r2SCAN+rVV10 predicts that orthorhombic RuP2(010) on top of loellingite FeAs2(010), coincidence cell 3 has a work of separation of 3.62 J m-2, a shortest film–substrate distance of 2.26 angstrom and an interfacial dipole shift of 0.359 eV.

r2SCAN+rVV10 gives Pt(001) deposited on anatase-type TiO2(101) (remark: this method failed a lab check: a work of adhesion's change between two substrates) a work of separation of 0.970 J m-2, an interfacial work of adhesion (bounded above by 2γ of the metal) of 0.967 J m-2 and a wetting angle of 128 °.

r2SCAN+rVV10 gives bcc Na(110) on top of pyrochlore Ca2Nb2O7(110) (remark: this method failed a lab check: work of separation) a work of separation of 0.756 J m-2.

r2SCAN+rVV10 predicts that C2/c Nb2O5(100) on P42/mnm SnO2(100), fit 3 has a work of separation of 1.55 J m-2, a shortest film–substrate distance of 2.02 angstrom and an interfacial dipole shift of -0.148 eV.